DFT results

With PBEsol, we obtain for a ScAuGe(100) slab (space group P4/nmm) (9.5 Å film) a work function of 3.79 eV.
With PW91, we obtain for a (110) thin film of TaNbC2 (about 11 Å thick ({100} on the underlying cubic axes), with Hf for the outermost Nb) a work function of 3.20 eV.
With PBEsol, we obtain for a (001) thin film of Cu3Al2 (about 8 Å thick ({210} on the underlying cubic axes), with Zn for the outermost Al) a work function of 4.28 eV.
Calculations on a Zr2AlC MAX phase(11-20) slab (4.9 Å film) with PBEsol yield a work function of 3.53 eV.
With HSE06, we obtain for a RuAl2(110) slab (space group I4/mmm) (4.4 Å film) a work function of 4.44 eV.
With LDA, we obtain for a (10-10) thin film of Fe2Ni (about 10 Å thick ({211} on the underlying cubic axes), with Ru for the outermost Fe) a work function of 5.12 eV.
Calculations on a rock salt ScN(110) slab (space group Fm-3m) (11.1 Å film) with PBEsol yield a work function of 3.19 eV.
Calculations on a P-for-Te substitution (site 2 of 4) in a sheet of WMoTe4 (6.25% P) with PBE (remark: doubtful) yield a work function of 4.46 eV.